{"compound": "HoPt2Si(101)", "space_group": "No. 62", "system": "Ho termination above Ho and Pt2Si", "method": "DFT-r2SCAN", "mean in-plane tensile surface stress [N/m]": 0.7}
{"compound": "CaCu4P2(100)", "space_group": "No. 136", "system": "P termination above Cu", "method": "DFT-r2SCAN", "mean in-plane tensile surface stress [N/m]": 0.1}
{"compound": "ilmenite-type LiNbO3", "space_group": "R-3", "system": "(0001) surface, ending in Li over 3 O", "method": "DFT-r2SCAN", "mean in-plane tensile surface stress [N/m]": -0.8}
{"compound": "CaMnSn(101)", "space_group": "No. 129", "system": "Ca termination above Mn", "method": "DFT-r2SCAN", "mean in-plane tensile surface stress [N/m]": 0.0}